{"compound": "Ta2ZrTiGe2", "space_group": "No. 107", "method": "PBEsol", "lowest zone-center optical phonon frequency (negative if imaginary) [cm⁻¹]": 113.1}
{"compound": "MgPtCu4", "space_group": "F-43m", "method": "TPSS", "formation enthalpy [eV/atom]": -0.2}
{"compound": "Au2SrBa3O4I2", "space_group": "No. 8", "method": "PBEsol", "formation enthalpy [eV/atom]": -2.0}
{"compound": "Ba3SrTaNbO9", "space_group": "P3m1", "method": "BEEF-vdW", "remark": "doubtful", "directional harmonic mean hole mass ⟨1/mh*⟩⁻¹ [mₑ]": 1.974}